{"compound": "Pt2NiMg", "space_group": "Cmmm, orthorhombic", "method": "DFT-r2SCAN", "avg. Im ε_inter for λ from 800 to 2500 nm": 37}
{"compound": "Ti2CoAg", "space_group": "P4/mmm", "method": "DFT-r2SCAN", "avg. Bader vol. (Ti) [Å³]": 11.2, "avg. Bader vol. (Co) [Å³]": 17.2, "avg. Bader vol. (Ag) [Å³]": 21.3}
{"compound": "Ba2Ir2Sn2B", "space_group": "C2/m", "method": "DFT-r2SCAN", "electron occupation of the 5p subshell per barium atom": 6.0, "Ba 5p-band center vs. EF (occupied states) [eV]": -13.71, "electron occupation of the 5d subshell per iridium atom": 8.1, "Ir 5d-band center vs. EF (occupied states) [eV]": -2.94, "electron occupation of the 5s subshell per tin atom": 1.6, "Sn 5s-band center vs. EF (occupied states) [eV]": -7.46}
{"compound": "Mo3Nb2Hf", "space_group": "P4/mmm, tetragonal", "method": "DFT-r2SCAN", "wavelength at the reflectance minimum [nm]": 490, "dip reflectivity R_dip [%]": 50}
{"compound": "4H-NbSe2", "method": "r2SCAN+rVV10", "ΔEf [eV atom⁻¹]": -0.98}
{"compound": "Li2RbH3", "space_group": "I4/mmm, tetragonal", "method": "DFT-r2SCAN", "ΔEf [eV atom⁻¹]": -0.37}
{"compound": "C14H10O4S2", "space_group": "C2/c, monoclinic", "method": "r2SCAN+rVV10", "average Bader charge of C [e]": 0.20, "average Bader charge of H [e]": 0.20, "average Bader charge of O [e]": -1.24, "average Bader charge of S [e]": 0.08}
{"compound": "Ga2Ir2Co2MnTi", "space_group": "P-4m2, tetragonal", "method": "DFT-r2SCAN", "local magnetic moment on Ti [μ_B]": -0.32, "local magnetic moment on Mn [μ_B]": 3.38, "local magnetic moment on Co [μ_B]": 1.28, "local magnetic moment on Ir [μ_B]": 0.06}
{"compound": "CsAgBiBr6", "space_group": "C2", "method": "r2SCAN+rVV10 shifted to the HSE06 gap", "calculated absorption onset relative to the band gap [eV]": 0.09, "photon energy hν at the 10 per micron onset of direct absorption [eV]": 1.33, "linear absorption coefficient (direct transitions, 589 nm) [per μm]": 11, "ideal solar cell efficiency for a 0.5 μm thick absorber with direct absorption only [%]": 21.6}
{"compound": "PdCa2SrO5", "space_group": "Immm, orthorhombic", "method": "DFT-r2SCAN", "closest Pd–O contact distance [Å]": 1.92, "closest Ca–O contact distance [Å]": 2.28, "closest Sr–O contact distance [Å]": 2.82}
{"compound": "Na3LiAg4Cl8", "space_group": "R-3m", "method": "DFT-r2SCAN", "closest Li–Cl contact distance [Å]": 2.70, "closest Ag–Cl contact distance [Å]": 2.76, "closest Na–Cl contact distance [Å]": 2.77}
{"compound": "Ir2YSi", "space_group": "I41/amd, tetragonal", "method": "DFT-r2SCAN", "avg. Bader vol. (Y) [Å³]": 14.4, "avg. Bader vol. (Ir) [Å³]": 23.8, "avg. Bader vol. (Si) [Å³]": 9.3}
{"compound": "PtCaGe3", "space_group": "I4mm, tetragonal", "method": "DFT-r2SCAN", "V/N [Å^3/atom]": 19.8}
{"compound": "PtPdMg2", "space_group": "Cmmm, orthorhombic", "method": "DFT-r2SCAN", "DOS(EF) (with SOC) [per eV per atom]": 0.21}
{"compound": "CdCl2", "space_group": "P-3m1", "method": "r2SCAN+rVV10", "avg. Bader vol. (Cd) [Å³]": 15.8, "avg. Bader vol. (Cl) [Å³]": 29.0}
{"compound": "Zn2O5S", "space_group": "C2/m, monoclinic", "method": "DFT-r2SCAN", "electron density-of-states effective mass [mₑ]": 0.44, "conduction band effective density of states Nc at 300 K [cm^-3]": 7.2e+18, "ΔE to next CB [eV]": 2.63, "hole effective mass mh* [mₑ]": 2.3, "hole density-of-states effective mass [mₑ]": 3.5, "hole effective density of states (Nv) at 300 K [cm^-3]": 1.7e+20}